First-principles data

compound  symmetry  case  functional  electronic DOS in a window of about ±0.2 eV centered on the Fermi energy [states/eV per atom]  spin polarization near the Fermi level [%]  largest atomic spin magnetic moment [μB]
PdNi  R3̄m, rhombohedral  (112̄0) slab, film 8.1 angstroms in thickness  DFT-PBE  1.727  -74.60  0.973